According to HSE06 hybrid DFT, Zr on W's site beside O on Se's site in free-standing monolayer 2H-WSe2 (remark: the spin is unsure; may be a broken-symmetry spin state; such sites, shapes and spins missed their lab check) has a total magnetic moment (spin only) in charge state 0 of 0.0 μ_B. According to HSE06 hybrid DFT, N_O+H near the a-SiO2/a-InGaZnO4 interface (model 2) (within non-crystalline InGaZnO4, 1.5 Å from interface no. 1) (remark: one site in one model; the passivant doesn't stay bonded at the defect; its depth differs with its charge) has a net spin magnetic moment in charge state +3 of 1 μ_B and a largest Hirshfeld-projected spin on any one atom, an N atom, charge state +3 of 0.61 μ_B. At the HSE06 hybrid DFT level, a Si dangling bond (backed by three C) with P in place of the Si near the interface of SiO2 on the polar faces of 4H-SiC (model 3) (0.7 Å deep in 4H-SiC, interface 1, Si-face (0001) 4H-SiC/SiO2) (remark: one site in one model) shows a net spin magnetic moment in charge state 0 of 0.00 μ_B, a nearest-neighbour distance of the P atom (P–C), q = 0 of 1.89 Å and an intrinsic atomic orbital (IAO) partial charge of P in charge state 0 of 0.53 e. According to HSE06 hybrid DFT, a regular Si-Si bond near the interface of SiO2 on Si(001) under 1.5% biaxial compression (1.6 Å into the Si from interface 1, at a site bonded to 1 O + 3 Si) (remark: one site in one model) has a net spin magnetic moment in charge state 0 of 0.00 μ_B and a smallest Si-Si interatomic distance across the vacant site (charge state 0) of 2.33 Å. At the HSE06 hybrid DFT level, the oxygen vacancy near the interface between a HfO2/SiO2 stack and Si0.75Ge0.25(001) strained to the silicon lattice (0.1 Å into the amorphous SiO2 from interface 1, the upper (001) face of Si0.75Ge0.25 against SiO2, at a site bonded to 2 Si) (remark: one site in one model) shows a net spin magnetic moment in charge state -2 of 0.00 μ_B and a smallest Si-Si interatomic distance across the vacant site (charge state -2) of 4.09 Å. According to HSE06 hybrid DFT, an In dangling bond (backed by two As and one O) with Si in place of the In near the interface of HfO2 on In-terminated InAs(001) (0.2 Å into InAs from interface 1 (cation-terminated top (001) face of InAs, in contact with HfO2)) (remark: one site in one model; its depth differs with its charge) has a net spin magnetic moment in charge state +2 of 0.00 μ_B, a nearest-neighbour distance of the Si atom (Si–O), q = +2 of 1.596 Å and an intrinsic atomic orbital (IAO) partial charge of Si in charge state +2 of 0.96 e. According to HSE06 hybrid DFT, an O vacancy near the interface of monoclinic HfO2(001) on amorphous SiO2 (0.6 Å into the amorphous SiO2 from interface 2, at a site bonded to 1 Hf + 1 Si) (remark: one site in one model) has a net spin magnetic moment in charge state -2 of 0.00 μ_B and a closest Si···Hf approach across the vacancy at charge state -2 of 2.71 Å. According to HSE06 hybrid DFT, V_O–N complex near the a-HfO2/a-In3GaZn2O8 interface (within non-crystalline In3GaZn2O8, 6.4 Å from interface no. 1) (remark: one site in one model) has a net spin magnetic moment in charge state +3 of 2 μ_B, a nearest-neighbour distance of the N atom (N–O), q = +3 of 1.231 Å, an intrinsic atomic orbital (IAO) partial charge of N in charge state +3 of -0.15 e and a largest Hirshfeld-projected spin on any one atom, an N atom, charge state +3 of 0.94 μ_B. At the HSE06 hybrid DFT level, single N adatom on a freestanding 1T-SnS2 monolayer (remark: the same atoms are lower as another defect; the spin is unsure; such sites, shapes and spins missed their lab check) shows a total magnetic moment (spin only) in charge state +1 of 0.0 μ_B. At the r²SCAN+rVV10 level, one He atom on free-standing graphene with a divacancy whose 4 rim atoms are replaced by O (at its physisorption site) shows a total magnetic moment of 0.00 μ_B. According to HSE06 hybrid DFT, a dangling bond on an N atom bonded to three Ga, near the HfO2–GaN(0001) interface (at a depth of 1.2 Å in GaN, measured from interface 2 between its N face (000-1) and HfO2) (remark: one site in one model) has a net spin magnetic moment in charge state 0 of 1 μ_B, a nearest-neighbour distance of the N atom (N–Ga), q = 0 of 1.936 Å, an intrinsic atomic orbital (IAO) partial charge of N in charge state 0 of -0.60 e and a largest Hirshfeld-projected spin on any one atom, an N atom, charge state 0 of 0.73 μ_B. At the HSE06 hybrid DFT level, single O adatom on a freestanding 1T-PtSe2 monolayer (remark: such sites, shapes and spins missed their lab check) shows a total magnetic moment (spin only) in charge state 0 of 0.0 μ_B, a d_NN(O–Se), q = 0 of 1.71 Å, an out-of-plane height of O above the monolayer's outer atomic plane in the 0 charge state of 0.46 Å and a Bader charge of the O atom in charge state 0 of -1.00 e. At the HSE06 hybrid DFT level, Se-site H in free-standing 1T-HfSe2 single layer (remark: such sites, shapes and spins missed their lab check) shows a total magnetic moment (spin only) in charge state +1 of 0.0 μ_B, a d_NN(H–Hf), q = +1 of 2.30 Å and a Bader charge of the H atom in charge state +1 of -0.66 e. At the HSE06 hybrid DFT level, (Cl_S–V_S) pair, both in one S plane, in free-standing trigonal-prismatic (2H) monolayer MoS2 (remark: such sites, shapes and spins missed their lab check) shows a total magnetic moment (spin only) in charge state +1 of 0.0 μ_B, a d_NN(Cl–Mo), q = +1 of 2.43 Å, a Bader charge of the Cl atom in charge state +1 of -0.52 e, a total magnetic moment (spin only) in charge state 0 of 1 μ_B, a d_NN(Cl–Mo), q = 0 of 2.46 Å and a Bader charge of the Cl atom in charge state 0 of -0.53 e. According to HSE06 hybrid DFT, an O vacancy with added 2 H near the interface of orthorhombic Hf0.5Zr0.5O2(100) on amorphous SiO2 (0.7 Å into the orthorhombic Hf0.5Zr0.5O2 from interface 1) (remark: one site in one model; the passivant doesn't stay bonded at the defect; its depth differs with its charge) has a net spin magnetic moment in charge state +3 of 1 μ_B and a largest Hirshfeld-projected spin on any one atom, an Zr atom, charge state +3 of 0.38 μ_B. According to HSE06+D3(BJ), an O vacancy near the interface of amorphous HfO2 on one-layer WSe2 (within a-HfO2, 1.5 Å beyond interface 2, first shell of 3 Hf) (remark: one site in one model) has a net spin magnetic moment in charge state +2 of 0.00 μ_B and a smallest Hf-Hf interatomic distance across the vacant site (charge state +2) of 3.48 Å. At the HSE06 hybrid DFT level, a Ge dangling bond (backed by three Ge) with added H near the interface of GeO2 on Ge(001) (model 2) (2.3 Å on the germanium side of interface no. 1) (remark: one site in one model) shows a net spin magnetic moment in charge state 0 of 0.00 μ_B. According to HSE06 hybrid DFT, V_Si near the interface of Si0.5Ge0.5 grown pseudomorphically on Si(001) (site with 4 bonded Si neighbours, 2.0 Å into Si from interface 1) (remark: one site in one model) has a net spin magnetic moment in charge state -2 of 0.00 μ_B and a smallest Si-Si interatomic distance across the vacant site (charge state -2) of 2.54 Å. At the HSE06 hybrid DFT level, V_O–F complex near the a-Al2O3/a-InGaZnO4 interface (within non-crystalline InGaZnO4, 1.6 Å from interface no. 2) (remark: one site in one model) shows a net spin magnetic moment in charge state +1 of 0.00 μ_B, a nearest-neighbour distance of the F atom (F–Zn), q = +1 of 1.948 Å and an intrinsic atomic orbital (IAO) partial charge of F in charge state +1 of -0.65 e. At the HSE06 hybrid DFT level, an N dangling bond (backed by three Ga) with S in place of the N near the interface of SiO2 on the polar faces of GaN (at a depth of 1.0 Å in GaN, measured from interface 2 between its N face (000-1) and SiO2) (remark: one site in one model) shows a net spin magnetic moment in charge state 0 of 0.00 μ_B, a nearest-neighbour distance of the S atom (S–Ga), q = 0 of 2.221 Å and an intrinsic atomic orbital (IAO) partial charge of S in charge state 0 of -0.14 e. According to HSE06 hybrid DFT, V_O–H complex near the a-Al2O3/a-InGaZn4O7 interface (within non-crystalline InGaZn4O7, 6.4 Å from interface no. 1) (remark: one site in one model; the passivant doesn't stay bonded at the defect) has a net spin magnetic moment in charge state +2 of 1 μ_B, a nearest-neighbour distance of the H atom (H–O), q = +2 of 0.985 Å, an intrinsic atomic orbital (IAO) partial charge of H in charge state +2 of 0.37 e and a largest Hirshfeld-projected spin on any one atom, an In atom, charge state +2 of 0.34 μ_B. At the HSE06 hybrid DFT level, O vacancy near the amorphous Al2O3/amorphous InGa3Zn2O8 interface (layer: amorphous InGa3Zn2O8, distance from interface 1: 2.4 Å, bonded atoms: 2 Ga + 2 Zn) (remark: one site in one model) shows a net spin magnetic moment in charge state 0 of 0.00 μ_B and a closest Ga···Zn approach across the vacancy at charge state 0 of 2.43 Å. According to HSE06 hybrid DFT, an O vacancy near the interface of amorphous HfO2 on amorphous InGaZn4O7 (4.0 Å into the amorphous InGaZn4O7 from interface 2, at a site bonded to 1 Ga + 2 Zn) (remark: one site in one model) has a net spin magnetic moment in charge state +1 of 1 μ_B, a closest Ga···Zn approach across the vacancy at charge state +1 of 3.49 Å and a largest Hirshfeld-projected spin on any one atom, an Ga atom, charge state +1 of 0.47 μ_B. According to r²SCAN+rVV10, single Mn atom on freestanding pristine monolayer 1T-PtSe2 (in the ground-state configuration) has a net spin moment of 5 μ_B. At the HSE06 hybrid DFT level, free-standing hexagonal BN monolayer with one N atom replaced by Co (remark: such sites, shapes and spins missed their lab check) shows a total magnetic moment (spin only) in charge state +1 of 1 μ_B, a d_NN(Co–B), q = +1 of 1.88 Å, a Bader charge of the Co atom in charge state +1 of -0.07 e, a total magnetic moment (spin only) in charge state 0 of 0.0 μ_B, a d_NN(Co–B), q = 0 of 1.84 Å and a Bader charge of the Co atom in charge state 0 of -0.39 e. At the HSE06 hybrid DFT level, the V_Mo–H_ad complex (V = vanadium) in free-standing ML 2H-MoTe2 (remark: the same atoms are lower as another defect; may be a broken-symmetry spin state; such sites, shapes and spins missed their lab check) shows a total magnetic moment (spin only) in charge state 0 of 0.0 μ_B, a total magnetic moment (spin only) in charge state -1 of 1 μ_B and a total magnetic moment (spin only) in charge state -2 of 2 μ_B. At the HSE06 hybrid DFT level, an N dangling bond (backed by three Ga) with S in place of the N near the interface of Al2SiO5 on GaN(0001) (at a depth of 1.2 Å in GaN, measured from interface 2 between its N face (000-1) and Al2SiO5) (remark: one site in one model) shows a net spin magnetic moment in charge state +1 of 1 μ_B, a nearest-neighbour distance of the S atom (S–Ga), q = +1 of 2.228 Å, an intrinsic atomic orbital (IAO) partial charge of S in charge state +1 of -0.15 e and a largest Hirshfeld-projected spin on any one atom, an N atom, charge state +1 of 0.73 μ_B. According to HSE06 hybrid DFT, a Si dangling bond (backed by three Si) with added OH near the interface of HfO2 on Si(001) (depth 0.7 Å in the Si, lower (001) face against HfO2, interface 2) (remark: one site in one model; the passivant also bonds to other atoms) has a net spin magnetic moment in charge state 0 of 0.00 μ_B. According to HSE06 hybrid DFT, Al replacing In, plus added H, near the interface of an amorphous HfO2 layer on amorphous In2O3 (within non-crystalline In2O3, 0.3 Å from interface no. 1) (remark: one site in one model) has a net spin magnetic moment in charge state +1 of 0.00 μ_B. At the HSE06 hybrid DFT level, a Si dangling bond (backed by three N) with P in place of the Si near the interface of Si3N4 on the polar faces of GaN (1.0 Å into the amorphous Si3N4 from interface 2, the N face, (000-1), of GaN against Si3N4) (remark: one site in one model) shows a net spin magnetic moment in charge state -1 of 1 μ_B, a nearest-neighbour distance of the P atom (P–N), q = -1 of 1.709 Å, an intrinsic atomic orbital (IAO) partial charge of P in charge state -1 of 0.64 e and a largest Hirshfeld-projected spin on any one atom, an P atom, charge state -1 of 0.59 μ_B. According to HSE06+D3(BJ), an S vacancy with added 2 F near the interface of amorphous SiO2 on monolayer MoS2 (1.5 Å inside the MoS2 monolayer, measured from interface 1) (remark: one site in one model) has a net spin magnetic moment in charge state +1 of 1 μ_B and a largest Hirshfeld-projected spin on any one atom, an S atom, charge state +1 of 0.28 μ_B. According to HSE06 hybrid DFT, an O vacancy near the interface of HfO2/SiO2 on Si(001) (2.2 Å into the amorphous SiO2 from interface 4, the lower (001) face of Si against SiO2, at a site bonded to 2 Si) (remark: one site in one model) has a net spin magnetic moment in charge state 0 of 0.00 μ_B and a smallest Si-Si interatomic distance across the vacant site (charge state 0) of 2.39 Å.